compound	space group	system	method	specific surface energy [J/m²]
orthorhombic WRuO$_{4}$(010) surface	Cmmm, orthorhombic	13.7 Å thick film	DFT-PBEsol	1.20